DFT results

| Crystal | Case | Functional | Remark | Energy difference from the polar Pca2_1 film, E − E_film(Pca2_1) [meV per formula unit] |
|---|---|---|---|---|
| monoclinic (P21/c) Hf0.5Zr0.5O2 with Y on 6.25% of the cation sites and Ta on 6.25% of the cation sites | clamped to the polar phase's (001) plane at 0% biaxial strain, in its own lowest orientation, one quasi-random Hf14Zr14Y2Ta2O64 cell | r2SCAN+rVV10 | not checked against measurements | -27.8 |
| monoclinic (P21/c) ZrO2 | clamped to the polar phase's (011) plane at +2% biaxial strain, in its own lowest orientation | r2SCAN | not checked against measurements | 23.7 |
| tetragonal (P42/nmc) phase of Hf0.5Zr0.5O2 doped with Ba on 3.12% of cation sites, with 1.56% of the O sites vacant for charge compensation | Zr16Hf15BaO63 SQS supercell, one configuration, matched to the polar phase's (111) plane at +3% biaxial strain, own lowest-energy orientation | r2SCAN | the same calculation in r2SCAN+rVV10 missed its lab check; the tetragonal cell is distorted, and is tetragonal only on average | 28.1 |
| Ga-doped antipolar orthorhombic Pbca ZrO2 with 6.25% Ga on the cation sites and 1.56% charge-compensating O vacancies on the O sites | Zr30Ga2O63 SQS supercell, one configuration, matched to the polar phase's (001) plane at +1% biaxial strain, own lowest-energy orientation | r2SCAN+rVV10 | not checked against measurements | 3.5 |
| Er-doped polar orthorhombic HfO2 (Pca2₁) with Er on 6.25% of cation sites and charge-compensating vacancies on 1.56% of O sites | Hf30Er2O63 SQS supercell, one configuration, matched to the polar phase's (001) plane at -2% biaxial strain, own lowest-energy orientation | LDA | not checked against measurements | -25.2 |
| tetragonal (P42/nmc) Hf0.5Zr0.5O2 with Be on 3.12% of the cation sites and compensating vacancies on 1.56% of the O sites | clamped to the polar phase's (001) plane at +2% biaxial strain, in its own lowest orientation, one quasi-random Zr16Hf15BeO63 cell | LDA | the same calculation in r2SCAN+rVV10 missed its lab check; the tetragonal cell is distorted, and is tetragonal only on average | 17.5 |
| HfO2 + 6.25 at.% Y + 6.25 at.% Nb (cation basis), orthorhombic Pbca, antipolar | Hf28Y2Nb2O64 SQS supercell, one configuration, matched to the polar phase's (001) plane at 0% biaxial strain, own lowest-energy orientation | r2SCAN+rVV10 | not checked against measurements | -16.5 |
| cerium-doped HfO2 in the polar Pca2_1 phase, Ce on 6.25% of cation sites | Hf30Ce2O64 SQS supercell, one configuration, matched to the polar phase's (001) plane at +3% biaxial strain, own lowest-energy orientation | r2SCAN+rVV10 | not checked against measurements | -23.0 |